Formula, Symmetry, Theory, Remark, net spin moment [μB/atom]
Ba14PbBi6In6UO42, R-3, r2SCANh, -, 0.00
trigonal I₆Pb₂Ru, #162, r²SCAN, -, 0.00
tetragonal Er₂Mg₁₁Si, #129, r²SCAN, 4f moments left out, 0.00
Li2LaAlO4, P3121, HSE, -, 0.00
Ni16Pt16Ge6Si24BAs, P1, r²SCAN, -, 0.00
trigonal Ba₆O₂₅Sr₄V₆, #143, r²SCAN, -, 0.00
ZrAu3, Pmmn, r²SCAN, -, 0.00
YNiSn3, Cmmm, r²SCAN, -, 0.00